Simulation summary

ZrBr<sub>2</sub>Cl<sub>2</sub> in P2 was studied in r2SCAN meta-GGA (remark: doubtful: it includes the strain energy of another functional's geometry), where its mixing energy relative to ZrCl<sub>4</sub> and ZrBr<sub>4</sub> in the P2/c structure equals 2.186 meV per atom.
Zr2Br5Cl3 in P1 was studied in rVV10 (remark: doubtful: it includes the strain energy of another functional's geometry), where its mixing energy relative to ZrCl<sub>4</sub> and ZrBr<sub>4</sub> in the P2/c structure equals 2.484 meV per atom.